{"formula": "V3Mo3Sn2", "sg": "No. 148", "xc": "DFT (PBEsol)", "volume [Å³ per atom]": 15.4}